First-principles data

At the HSE06 level, Cl substituting for S (site 2 of 2) in AgAlS2 [Pna21] (1 in 16) (remark: doubtful: it includes the strain energy of another functional's geometry) shows a substitution energy of 2.16 eV.
At the LDA level, Bi substituting for Sn (3-fold site) in Sn₂Ge₄SeTe₅ [#156] (1 in 6) (remark: doubtful: it includes the strain energy of another functional's geometry) shows a substitution energy of 0.66 eV.
According to HSE06, vanadium substituting for Ta in TaRhSi [#62] (1 in 8) has a substitution energy of 0.71 eV.
According to r2SCAN+rVV10, Mn substituting for Ir in Mg6IrBi2 [P31m] (1 in 6) has a substitution energy of 1.62 eV.
At the HSE06 level, Ni substituting for Rh in Zr₂NbRh [#123] (1 in 8) shows a substitution energy of 1.33 eV.
According to MACE-MPA-0 (machine-learned potential), Pb substituting for As in PdAsO₄ [#109] (1 in 6) has a substitution energy of 1.26 eV.
At the PET-OMat-S (machine-learned potential) level, Na substituting for Pb (site 1 of 4) in Pb₄Sn₂Se₅Te [#156] (1 in 12) shows a substitution energy of -0.90 eV.
According to r²SCAN, Ag substituting for Ir in Ca₃Ir₄Si₄ [#121] (1 in 12) has a substitution energy of 1.87 eV.
At the rVV10 level, Bi substituting for Hf in HfTaSe₂Te₂ [#10] (1 in 4) shows a substitution energy of 2.90 eV.
According to r2SCAN+SOC, Bi substituting for As in BaRh₂GaAs [#107] (1 in 5) has a substitution energy of 1.54 eV.
According to GAM, Cd substituting for Ga (14-fold site) in Ru₃PtGa₄ [#166] (1 in 16) (remark: doubtful: it includes the strain energy of another functional's geometry) has a substitution energy of 2.35 eV.
According to r²SCAN, As substituting for Po in Hg₂PoTe [#123] (1 in 8) has a substitution energy of 0.75 eV.
According to PBEsol, P substituting for S in Ag₂HgGeSTe₃ [#8] (1 in 4) has a substitution energy of 0.91 eV.
At the r²SCAN level, Cu substituting for Pt in Pt₂Ni₃ [#139] (1 in 10) shows a substitution energy of -0.06 eV.
According to rSCAN, Sb substituting for Ge (site 4 of 4) in Si5CGe4 [P1] (1 in 12) (remark: doubtful: it includes the strain energy of another functional's geometry) has a substitution energy of 1.04 eV.
According to BEEF-vdW, Au substituting for Pt in PtGaGe [#216] (1 in 8) (remark: doubtful) has a substitution energy of 1.13 eV.